1. calcium manganese technetium oxide CaMnTc₂O₆ [R3, rhombohedral]: r2SCAN linear response Dsw (linear response) 429 meV Å², Curie temperature TC in the mean-field approximation (linear-response method) 752 K
2. SrBiMnFeO6 [R3]: r2SCAN+U maximum local moment m_max 3.92 Bohr magnetons, net magnetization 0.80 T